Calculated properties

a-GaZnO (Ga:Zn = 1:2), O atom (bonded to 3 Zn; 2.87 Å from the defect) at interstitial H (charge +1; as a hydroxyl; nearest metals Ga at 2.4 Å, Zn at 2.4 Å, Zn at 2.4 Å, Zn at 2.7 Å and Zn at 2.9 Å) by r2SCAN meta-GGA (remark: such values missed their lab check; a learned potential made the glass; includes a lasting rearrangement of the glass) → ¹⁷O QCC (C_Q) 4.91 MHz, EFG tensor asymmetry 0.31
silicon, ruthenium interstitial defect, charge +1, spin 1/2, about D2d symmetry, nucleus: Si with 4 Si at 2.33 to 2.36 Å, 4.8 Å from the atom with the most spin, mean of 4 alike by DD-PBE0 on HSE06 geometries (remark: the isotropic part lacks core polarization) → ²⁹Si isotropic hyperfine coupling constant 3.84 MHz, anisotropic HF interaction constant b for ²⁹Si (defined by A∥ = a + 2b) 0.16 MHz
layered hexagonal (held flat) AlN, clamped to the wurtzite phase's (0001) plane at +3% biaxial strain by r²SCAN+rVV10 (remark: not checked against measurements) → energy relative to the wz film 212.6 meV per formula unit
bare Ru(0001), reaction HfCp(NMe2)3 → Hf(C5H5)(NMe2)2* + NMe2* (HfCp(NMe2)3 = (cyclopentadienyl)tris(dimethylamido)hafnium) at a full inhibitor layer of hexanethiol (bound by HexSH → C6H13S* + ½ H2; 5.7 per nm²), less one molecule per cell,, 1.57 nm² cell, gas at 10 Pa by transition-state theory on optB88-vdW//r²SCAN+rVV10 (remark: not checked against measurements; a structure isn't fully relaxed; from a constrained structure, not a true saddle; the inhibitors move aside, over an unknown barrier; with estimated vibrations) → log10 of the forward rate constant from the adsorbed state (s⁻¹) at 250 °C -44.7
O2 adsorbate on Al-terminated γ-TiAl (110) by rev-vdW-DF2 (remark: a stray imaginary mode, so a lower structure may lie near; some starts fell apart, so it may be short-lived) → nearest surface Al distance from adsorbate O 1.81 Å, O–O bond length in the adsorbate 1.47 Å
H/4H-SiC(0001) with bilayer steps, band of the bend of CH bonded to three Si (2 modes per cell) at the reacting site before the step H* + H* → H2(g) (at an atom of a step's edge and the lower terrace's nearest (C-H and Si-H); with very narrow terraces), simulation cell of 2.6 nm² by r²SCAN+rVV10 → ν̃_harm of the band's lowest-wavenumber component 965 1/cm, harmonic vibrational frequency of the band's highest mode 979 1/cm, band position in the harmonic approximation with the electric vector perpendicular to the surface 979 1/cm, harmonic IR band position for light polarized parallel to the surface 967 1/cm
aqueous C8H4O4²⁻, singlet; ligand, in any protonation state: phthalate by ωB97M-V/SMD//B3LYP-D4 with no outer waters → IAO charge on the most negative donor atom -0.77 e
bare RuAl(110), N atom (bonded to 2 H and N, and to Ru of the surface; one of 2 alike) of intact adsorbed N2H4, coverage 1.00 per nm² by r²SCAN ΔSCF on r²SCAN+rVV10 geometries (remark: its lab check passed, but had no case like this) → N 1s binding energy (referenced to the Fermi level, calibrated to one measured line) 401.22 eV